First-principles data

At the HSE06 hybrid DFT level, CuGa3P2S2 (space group P-4m2) shows an atomic volume of 19.7 Å^3/atom.
According to GGA-PBEsol, triclinic VTaZnO6 (space group P1, #1) has an atomic volume of 14.2 Å^3/atom.
According to HSE06 hybrid DFT, TaIrRhAl (space group R3m) has an atomic volume of 14.9 Å^3/atom.
At the DFT-LDA level, antifluorite Mg2Ge (space group Fm-3m, #225) shows an atomic volume of 20.7 Å^3/atom.
According to MS-PBEl, L12 Pd3Fe (5 GPa) has an atomic volume of 13.9 Å^3/atom.
At the DFT-LDA level, tetragonal Cu4ZrHfMg2 (space group P4/mmm, #123) shows an atomic volume of 15.1 Å^3/atom.
According to GGA-PBEsol, ZrCuNi3Ga (space group R3m) has an atomic volume of 12.8 Å^3/atom.
At the SG4 level, TiGeO4 (space group I-4m2) (-2.4% biaxial strain in the (110) plane) shows an atomic volume of 10.8 Å^3/atom.